First-principles data

- aqueous-phase scission of the gallium–arsenic bond in Ga(OH)2(H2O)-AsH2 (a molecular model for GaAs) by the HF2⁻ ion, 3 additional explicit water molecules, 1 M etchant, pathway in which the metal first binds the incoming group: ωB97M-V/SMD//B3LYP-D4 (remark: this method missed its lab check; includes the metal's uptake of water; the metal may hold too few waters) electronic energy of the reactant complex relative to the separated reactants -79.9 kJ/mol, electronic energy of the first transition state relative to the separated reactants (Ga-F forms) -43.3 kJ/mol, electronic energy of the first intermediate relative to the separated reactants (with the bond whole and a new group other than water on the metal) -97.7 kJ/mol, electronic energy of the second transition state relative to the separated reactants (H transfer) -16.5 kJ/mol, electronic energy of the second intermediate relative to the separated reactants (with the bond whole and a new group other than water on the metal) -41.6 kJ/mol, electronic energy of the product complex relative to the separated reactants -90.0 kJ/mol
- hydroxylated monoclinic ZrO2(-111) (bridging OH density 4.5 nm⁻²), band of the O-H stretch of OH bonded to Hf and Zr (one mode per cell) at the reacting site after the step O-H* + HfCl4 → O-HfCl3* + HCl, 1.3 nm² supercell: PBEsol (remark: not checked against measurements; the product may have lower forms; rough, from few k-points) infrared intensity (per cell, summed over both in-plane directions) 130 km/mol
- Al2O3 on cation-terminated In0.5Ga0.5As(001), O atom (bonded to 4 Al at 1.76 to 2.28 Å; 6.3 Å into the amorphous Al2O3 from the interface) in a stack: HSE06 ΔSCF (remark: atoms' shifts narrowly missed their lab check; one small model of the interface; the alloy is an ordered stand-in) core-level O 1s binding-energy shift (relative to the mean line inside the amorphous Al2O3) -0.40 eV
- electron-impact dissociative attachment of HOCO gas forming CO2 and H⁻, parent molecule: hydroxyformyl radical: PBE0-D3(BJ)//ωB97X-D3(BJ) (remark: not checked against measurements) thermochemical threshold energy at 0 K -0.60 eV